Calculated properties

Task: estimate the GGA-PBE result for HgZnSe<sub>2</sub> [#156] (remark: doubtful).
Answer: elastic constant C<sub>44</sub> 15.95 GPa, Poisson's ratio from the Hill-averaged bulk and shear moduli 0.339, polycrystalline longitudinal elastic wave velocity v<sub>l</sub> 3.304 km s⁻¹, aggregate shear-wave velocity V<sub>S</sub> 1.632 km s⁻¹ and θ<sub>D</sub> from the mean sound velocity 181.8 K

Q: What does PET-OMAD-S (machine-learned potential) give for Ti<sub>2</sub>HfCN<sub>2</sub> [#139]?
A: The elastic constant C<sub>44</sub> is 135.3 GPa.

Task: estimate the PET-MAD-S 1.6 (machine-learned potential) result for TiWN [#156].
Answer: elastic constant C<sub>44</sub> 66.16 GPa, Poisson's ratio from the Hill-averaged bulk and shear moduli 0.351, polycrystalline longitudinal elastic wave velocity v<sub>l</sub> 5.868 km s⁻¹, aggregate shear-wave velocity V<sub>S</sub> 2.813 km s⁻¹ and θ<sub>D</sub> from the mean sound velocity 411.3 K

Q: What does PET-OMAD-S+D3(BJ) (machine-learned potential) give for Al<sub>5</sub>P<sub>4</sub>As [#82]?
A: The elastic constant C<sub>44</sub> is 54.31 GPa, the Poisson's ratio from the Hill-averaged bulk and shear moduli is 0.291, the Vickers hardness H<sub>V</sub> from an empirical formula is 6.172 GPa, the polycrystalline longitudinal elastic wave velocity v<sub>l</sub> is 7.139 km s⁻¹, the aggregate shear-wave velocity V<sub>S</sub> is 3.877 km s⁻¹ and the θ<sub>D</sub> from the mean sound velocity is 471.5 K.

Task: estimate the GGA-PBE result for LiCuCl2 [P3m1].
Answer: elastic constant C<sub>44</sub> 8.00 GPa

Q: What does GFN1-xTB (tight binding) give for Sn2GeSi [P3m1]?
A: The elastic constant C<sub>44</sub> is 17.80 GPa.

Q: What does MACE-MPA-0 (machine-learned potential) give for Cd<sub>4</sub>S<sub>2</sub>SeTe [#160]?
A: The elastic constant C<sub>44</sub> is 11.81 GPa.

Q: What does DFT-LDA give for PbSn<sub>4</sub>Se<sub>5</sub> [#139]?
A: The elastic constant C<sub>44</sub> is 20.17 GPa, the Poisson's ratio from the Hill-averaged bulk and shear moduli is 0.257, the polycrystalline longitudinal elastic wave velocity v<sub>l</sub> is 3.919 km s⁻¹, the aggregate shear-wave velocity V<sub>S</sub> is 2.241 km s⁻¹ and the θ<sub>D</sub> from the mean sound velocity is 250.6 K.